Calculated properties

According to DFT-r2SCAN, Y₂Ga₂AlN₅ [R3m] has a ρ_calc of 4.989 g/cm^3, an average nearest-neighbour interatomic distance of 1.989 Å, a cell parameter a of 3.364 Å, a lattice parameter c of 42.21 Å and a ⟨d⟩ from the Y site to its 4 NNs of 2.197 Å. According to DFT-PBEsol, BaMg₂AgIn [I4mm] has a stiffness matrix element C33 of 51.07 GPa, a stiffness matrix element C44 of 21.38 GPa, an unscreened plasma energy averaged over polarisation directions of 4.832 eV, a basal-plane Drude plasma energy ħω_p of 4.939 eV, a bare c-axis plasma frequency ω_p,c of 4.611 eV and a ρ_0λ averaged over transport directions of 12.73 10⁻¹⁶ Ω m². At the DFT-HSE06 level, AlBiO₄ [Cmmm] shows a calculated band-gap energy of 1.4 eV. According to DFT-HSE06, Cu₂HgTiSe₄ [I4̄2m] has a calculated lowest direct band-gap energy E_dir of 1.207 eV and a direction-averaged hole mass m_h (harmonic mean) of 0.567 mₑ. At the DSH level, NbVO5 [Pmn21] (+0.8% biaxial strain in the (001) plane) shows a calculated band-gap energy of 4.4 eV. At the DFT-HSE06 level, AgInSe2 [P3m1] (remark: doubtful: it includes the strain energy of another functional's geometry) shows an E_f of -0.4 eV atom⁻¹. In experiments on AgInSe2 (I-42d), the formation enthalpy is -0.6265 eV/atom. At the DFT-PBEsol level, AuPd2Zn [I4/mmm] shows an electronic density of states near the Fermi level (within about 0.2 eV) of 0.292 states/eV per atom, a Fermi velocity averaged over the Fermi surface of 8.072 10⁵ m/s, an isotropic shear modulus μ (Hill approximation) of 41.74 GPa, a Hill Young's modulus E_H of 116.0 GPa, a stiffness matrix element C11 of 204.9 GPa and a stiffness matrix element C12 of 148.7 GPa. According to PET-OMat-S (machine-learned potential), In₃Ga₃P₄Sb₂ [P3m1] (shear strain of +3% between the [112̄0] and [11̄00] directions) has a strain energy E_s of 2.135 meV atom⁻¹ and a stress in shear of 0.851 GPa.